Task: estimate the hybrid DFT (HSE06) result for BeInAsTe (space group R3m).
Answer: calculated band gap 1.63 eV